Calculated properties

crystal, symmetry, case, theory, remark, result
Ti3PtSe6, No. 148, "neutral Va_Ti (site 2 of 2), 30-atom cell, from the pure elements", DFT (PBEsol), -, E_form 3.56 eV
CaY2Ru (110) surface, No. 123, 12.0 Å film, DFT-LDA, doubtful: it includes the strain energy of another functional's geometry, E_surf 1.04 J/m²
GaAl2P3 (110) surface, No. 36, 7.6 Å film, SCAN, -, conduction band minimum below the vacuum level 3.77 eV
SrCaTi2O6, No. 121, -, GW (G0W0@PBEsol), -, calculated widest band gap in the vicinity of the Fermi level 3.866 eV; calculated HOMO-LUMO energy gap ΔE_HL 3.866 eV
Cu2CdSiS2Te2, No. 5, -, r2SCAN meta-GGA, -, lattice parameter along the a axis 12.28 Å; b-axis lattice constant 5.807 Å; cell parameter along the c axis 5.794 Å
Al4Zr2TiO12, No. 148, -, SevenNet-l3i5 (machine-learned potential), -, bulk modulus B_0 209 GPa
Mg3Ni4P4, C2/m, "Al substituting for Ni, 1 in 12", r2SCAN meta-GGA, -, density of states N(E) averaged over approximately E_F ± 0.4 eV 0.356 states/eV per atom
ZrTiPd2Si4, No. 6, "Ge_Si (site 4 of 4), 25% Ge", DFT-LDA, -, density of states N(E) averaged over approximately E_F ± 0.4 eV 0.463 states/eV per atom
LaRu, P63/mmc, -, DFT-LDA, -, density of states N(E) averaged over approximately E_F ± 0.2 eV 0.535 states/eV per atom; mean magnitude of the group velocity on the Fermi surface 5.753 10⁵ m/s
Y2Au3Zn4Al, No. 21, "Hg_Au (8-fold site), 1 in 9", r2SCAN meta-GGA, -, density of states N(E) averaged over approximately E_F ± 0.4 eV 0.436 states/eV per atom
TiAl (titanium aluminide), No. 156, "neutral Al_Ti (site 5 of 5), 40-atom cell, Al-rich", HSE06 hybrid DFT, doubtful: it includes the strain energy of another functional's geometry, E_form -0.09 eV
TiAl7, No. 225, "neutral Va_Al (next to 12 Al), 32-atom cell, Al-rich", r2SCAN meta-GGA, -, E_form 0.00 eV